Computed values

P_{O} in quartz (SiO2) in P3_221, No. 154 (spin-1 center in the +1 charge state, symmetry close to C1) was studied in r2SCAN on HSE06 geometries (remark: the ground state is unsure), where its total spin population on the O atoms equals 0.38 electrons, its total spin population on the P atoms equals 1.53 electrons and its total spin population on the Si atoms equals 0.09 electrons.